AgGa2Al5 in No. 139; DFT-r2SCAN; Im ε_inter at ħω = 0.5 eV 392; Im ε_inter at ħω = 0.75 eV 111; Im ε_inter at ħω = 1 eV 65; Im ε_inter at ħω = 1.25 eV 55; Im ε_inter at ħω = 1.5 eV 52; Im ε_inter at ħω = 2 eV 26
ScNiB4 in No. 55; DFT-r2SCAN; Im ε_inter at ħω = 3 eV 12; Im ε_inter at ħω = 5 eV 7.8
Ti5Rh4Zn in P4/mmm; DFT-r2SCAN; Im ε_inter at ħω = 3 eV 18; Im ε_inter at ħω = 5 eV 12
Co3Si in No. 194; DFT-r2SCAN; Im ε_inter at ħω = 3 eV 13; Im ε_inter at ħω = 5 eV 6.7
Ca3Ag4 in No. 148; DFT-r2SCAN; Im ε_inter at ħω = 3 eV 2.9; Im ε_inter at ħω = 5 eV 3.2
BaNi2SnSb in No. 129; DFT-r2SCAN; Im ε_inter at ħω = 0.5 eV 45; Im ε_inter at ħω = 0.75 eV 33; Im ε_inter at ħω = 1 eV 24; Im ε_inter at ħω = 1.25 eV 16; Im ε_inter at ħω = 1.5 eV 13; Im ε_inter at ħω = 2 eV 8.3
Ho6FeBi2 in No. 189; r2SCAN+rVV10; Im ε_inter at ħω = 0.5 eV 42; Im ε_inter at ħω = 0.75 eV 35; Im ε_inter at ħω = 1 eV 30; Im ε_inter at ħω = 1.25 eV 25; Im ε_inter at ħω = 1.5 eV 18; Im ε_inter at ħω = 2 eV 13
Ca2Rh3P3 in Pmmn; DFT-r2SCAN; Im ε_inter at ħω = 3 eV 9.7; Im ε_inter at ħω = 5 eV 5.7
ScNb2Si2 in P4/mbm; DFT-r2SCAN; Im ε_inter at ħω = 3 eV 18; Im ε_inter at ħω = 5 eV 11
ordered Mg2.5Zn0.5Pd2 in No. 123; DFT-r2SCAN; Im ε_inter at ħω = 3 eV 5.8; Im ε_inter at ħω = 5 eV 3.6
Ta6MoOs in No. 139; DFT-r2SCAN; Im ε_inter at ħω = 3 eV 20; Im ε_inter at ħω = 5 eV 13
Cu4ZnSn in No. 216; DFT-r2SCAN; Im ε_inter at ħω = 3 eV 11; Im ε_inter at ħω = 5 eV 7.2
Ca2Pd4GeP3 in P-4m2; DFT-r2SCAN; Im ε_inter at ħω = 3 eV 4.3; Im ε_inter at ħω = 5 eV 6.7
Hf9In2Ga in No. 123; DFT-r2SCAN; Im ε_inter at ħω = 0.5 eV 57; Im ε_inter at ħω = 0.75 eV 55; Im ε_inter at ħω = 1 eV 55; Im ε_inter at ħω = 1.25 eV 42; Im ε_inter at ħω = 1.5 eV 33; Im ε_inter at ħω = 2 eV 23
Pd2ZnIn in No. 123; DFT-r2SCAN; Im ε_inter at ħω = 3 eV 9.1; Im ε_inter at ħω = 5 eV 7.1
Y2AgGa in Amm2; DFT-r2SCAN; Im ε_inter at ħω = 3 eV 6.4; Im ε_inter at ħω = 5 eV 7.8
Eu2SiN3 in No. 64; DFT-r2SCAN; Im ε_inter at ħω = 3 eV 2.2; Im ε_inter at ħω = 5 eV 4.4
Ba4SrTa3O12 in Im-3m; DFT-r2SCAN; Im ε_inter at ħω = 3 eV 0.05; Im ε_inter at ħω = 5 eV 5.1
Mg3Ga2Sn in No. 123; DFT-r2SCAN; Im ε_inter at ħω = 3 eV 13; Im ε_inter at ħω = 5 eV 2.0
VPd4Al in P4/mmm; DFT-r2SCAN; Im ε_inter at ħω = 0.5 eV 102; Im ε_inter at ħω = 0.75 eV 62; Im ε_inter at ħω = 1 eV 47; Im ε_inter at ħω = 1.25 eV 36; Im ε_inter at ħω = 1.5 eV 29; Im ε_inter at ħω = 2 eV 18
Sr2Pd3CuSi4 in No. 115; DFT-r2SCAN; Im ε_inter at ħω = 0.5 eV 57; Im ε_inter at ħω = 0.75 eV 48; Im ε_inter at ħω = 1 eV 30; Im ε_inter at ħω = 1.25 eV 23; Im ε_inter at ħω = 1.5 eV 17; Im ε_inter at ħω = 2 eV 9.4
GdPd2Al3 in No. 191; DFT-r2SCAN; Im ε_inter at ħω = 3 eV 13; Im ε_inter at ħω = 5 eV 8.7
Y2GaSn in No. 11; DFT-r2SCAN; Im ε_inter at ħω = 3 eV 12; Im ε_inter at ħω = 5 eV 11
Fe2RuGa in No. 216; DFT-r2SCAN; Im ε_inter at ħω = 0.5 eV 36; Im ε_inter at ħω = 0.75 eV 25; Im ε_inter at ħω = 1 eV 22; Im ε_inter at ħω = 1.25 eV 22; Im ε_inter at ħω = 1.5 eV 16; Im ε_inter at ħω = 2 eV 34
Zr2NbGa in P4/mmm; DFT-r2SCAN; Im ε_inter at ħω = 0.5 eV 66; Im ε_inter at ħω = 0.75 eV 43; Im ε_inter at ħω = 1 eV 27; Im ε_inter at ħω = 1.25 eV 24; Im ε_inter at ħω = 1.5 eV 23; Im ε_inter at ħω = 2 eV 21
Ca2FePdN in No. 123; DFT-r2SCAN; Im ε_inter at ħω = 0.5 eV 13; Im ε_inter at ħω = 0.75 eV 15; Im ε_inter at ħω = 1 eV 19; Im ε_inter at ħω = 1.25 eV 24; Im ε_inter at ħω = 1.5 eV 27; Im ε_inter at ħω = 2 eV 17
AlSnS2 in No. 166; DFT-r2SCAN; Im ε_inter at ħω = 3 eV 4.5; Im ε_inter at ħω = 5 eV 8.9
DyCuCd in No. 189; DFT-r2SCAN; Im ε_inter at ħω = 0.5 eV 76; Im ε_inter at ħω = 0.75 eV 52; Im ε_inter at ħω = 1 eV 32; Im ε_inter at ħω = 1.25 eV 19; Im ε_inter at ħω = 1.5 eV 14; Im ε_inter at ħω = 2 eV 14
Y4ON3 in No. 221; DFT-r2SCAN; Im ε_inter at ħω = 0.5 eV 17; Im ε_inter at ħω = 0.75 eV 3.4; Im ε_inter at ħω = 1 eV 1.3; Im ε_inter at ħω = 1.25 eV 0.57; Im ε_inter at ħω = 1.5 eV 0.48; Im ε_inter at ħω = 2 eV 0.24
Ag5CuSe4 in No. 71; DFT-r2SCAN; Im ε_inter at ħω = 0.5 eV 12; Im ε_inter at ħω = 0.75 eV 9.3; Im ε_inter at ħω = 1 eV 8.8; Im ε_inter at ħω = 1.25 eV 5.4; Im ε_inter at ħω = 1.5 eV 2.6; Im ε_inter at ħω = 2 eV 3.5
La3Pd3Au2 in No. 189; DFT-r2SCAN; Im ε_inter at ħω = 0.5 eV 50; Im ε_inter at ħω = 0.75 eV 60; Im ε_inter at ħω = 1 eV 41; Im ε_inter at ħω = 1.25 eV 22; Im ε_inter at ħω = 1.5 eV 14; Im ε_inter at ħω = 2 eV 10
V5RuGa2 in No. 115; DFT-r2SCAN; Im ε_inter at ħω = 0.5 eV 90; Im ε_inter at ħω = 0.75 eV 73; Im ε_inter at ħω = 1 eV 62; Im ε_inter at ħω = 1.25 eV 46; Im ε_inter at ħω = 1.5 eV 38; Im ε_inter at ħω = 2 eV 30